Simulation summary

Within r2SCAN+rVV10, Hf1 S3 Te1 Zr1 in P3m1 (+1% biaxial strain in the (0001) plane, other dimensions held) (remark: without LO-TO splitting) is found to have a highest phonon wavenumber at q = 0 (without LO–TO splitting) of 316 cm-1.